Simulation summary

DFT (r2SCAN) predicts that orthorhombic CaAgAu2 (No. 63) has an avg. Bader vol. (Ca) of 12.3 Å^3, an avg. Bader vol. (Ag) of 19.4 Å^3 and an avg. Bader vol. (Au) of 24.6 Å^3. DFT (r2SCAN) gives Na3VO3S (R3c) an avg. Bader vol. (Na) of 9.0 Å^3, an avg. Bader vol. (V) of 8.0 Å^3, an avg. Bader vol. (O) of 18.4 Å^3 and an avg. Bader vol. (S) of 36.8 Å^3. r2SCAN+rVV10 predicts that rhombohedral VP2Se6 (No. 146) has an avg. Bader vol. (V) of 10.5 Å^3, an avg. Bader vol. (P) of 14.9 Å^3 and an avg. Bader vol. (Se) of 30.0 Å^3. r2SCAN+U gives NiFe3Cr2(PO4)6 (P1) an avg. Bader vol. (Ni) of 8.0 Å^3, an avg. Bader vol. (Fe) of 7.5 Å^3, an avg. Bader vol. (Cr) of 8.7 Å^3, an avg. Bader vol. (P) of 2.8 Å^3 and an avg. Bader vol. (O) of 14.6 Å^3. DFT (r2SCAN) gives monoclinic Ba2Pt2Sn (No. 15) an avg. Bader vol. (Ba) of 26.4 Å^3, an avg. Bader vol. (Pt) of 28.1 Å^3 and an avg. Bader vol. (Sn) of 28.6 Å^3. r2SCAN+rVV10 predicts that GaAl2Sb3 (Cc) has an avg. Bader vol. (Ga) of 20.5 Å^3, an avg. Bader vol. (Al) of 10.2 Å^3 and an avg. Bader vol. (Sb) of 44.3 Å^3. DFT (r2SCAN) gives monoclinic Ni3InSn5 (No. 12) an avg. Bader vol. (Ni) of 15.5 Å^3, an avg. Bader vol. (In) of 23.2 Å^3 and an avg. Bader vol. (Sn) of 25.3 Å^3. DFT (r2SCAN) predicts that antiperovskite Ho3AlC has an avg. Bader vol. (Ho) of 18.3 Å^3, an avg. Bader vol. (Al) of 40.8 Å^3 and an avg. Bader vol. (C) of 17.5 Å^3.